Calculated properties

LaScNi2Sn2 (space group P-3m1, trigonal) / HISS / B0: 96 GPa
YHSe2 (space group Pmn21) / rVV10 / B0: 27 GPa
LuTa2Ru3 (space group P4/mmm, tetragonal) / PET-OMAD-S (machine-learned potential) / B0: 179 GPa
WMoIrRh (space group Pmmm) / PET-OMat-S (machine-learned potential) / B0: 297 GPa
BaYAuTe3 (space group Cmcm, orthorhombic) / MACE-MPA-0 (machine-learned potential) / B0: 35 GPa
RbMgBiBr6 (space group P312, trigonal) / LDA (remark: doubtful: it relaxed to a cell whose proportions differ from the given one's by over 8%) / B0: 16 GPa
ordered Pt5Sn0.5Ge0.5 (space group P-1, triclinic) / PET-OMAD-S (machine-learned potential) / B0: 231 GPa
Y3InN (space group Pm-3m, cubic) / PBEsol / B0: 94 GPa
RuCuP (space group F-43m, cubic) / SevenNet-l3i5 (machine-learned potential) / B0: 159 GPa
In4Al2AsSb5 (space group P3m1, trigonal) / PBEsol / B0: 48 GPa
SrCdZn2Sn (space group Imm2, orthorhombic) / PET-MAD-S 1.6 (machine-learned potential) / B0: 48 GPa
Pb2PtS6 (space group C2/m, monoclinic) / rVV10 / B0: 46 GPa
TaTi4CN4 (space group P3m1) / SevenNet-0 (machine-learned potential) / B0: 295 GPa
BeZn4S4Se (space group R3m, rhombohedral) / PET-OMAD-S+D3(BJ) (machine-learned potential) / B0: 81 GPa
NaLiZnSe2 (space group P3m1, trigonal) / PBEsol / B0: 36 GPa
lead metatantalate (space group C2/m, monoclinic) / MACE-MPA-0 (machine-learned potential) / B0: 103 GPa